Calculated properties

r²SCAN run on Nb2MoO8 (niobium molybdenum oxide) [Cm] finished: average nearest-neighbor distance around Nb (CN = 5) = 1.968 angstrom
r²SCAN run on KLu2NbO6 (potassium lutetium niobium oxide) [C2/m] finished: average nearest-neighbor distance around Nb (CN = 5) = 1.933 angstrom